AlN(0001) with θ(NH₂) = 0.75 and θ(NH₃) = 0.25 per top-layer Al atom, reaction N-H* + HfCpCl3 → N-Hf(C5H5)Cl2* + HCl (HfCpCl3 = trichloro(cyclopentadienyl)hafnium), 1.00 nm² surface unit cell | r2SCAN+rVV10 (remark: the polar slab has an unscreened field) | final-state (FS) bond length of the new Hf–N bond 2.10 Å
TiN(111), with a full layer of NH in the places of the next N, reaction N-H* + Hf(NMe2)4 → N-Hf(NMe2)3* + HNMe2 (first ligand exchange), surface cell area 0.93 nm² | r2SCAN+rVV10 | formed Hf-N bond length in the final state (FS) 2.38 Å
silanol-terminated SiO₂(101) in the α-cristobalite structure, α_OH = 4.9 OH/nm² (single silanols only), reaction O-Hf(MeCp)2(OMe)* + NH3 → O-Hf(MeCp)2(NH2)* + MeOH (co-reactant's ligand exchange; following O-H* + Hf(MeCp)2Me(OMe) → O-Hf(MeCp)2(OMe)* + CH4; the grafted Hf is bonded to one O of the surface), surface cell area 1.63 nm² | r2SCAN+rVV10 | formed Hf-N bond length in the final state (FS) 2.14 Å | formed H-O bond length in the final state (FS) 1.03 Å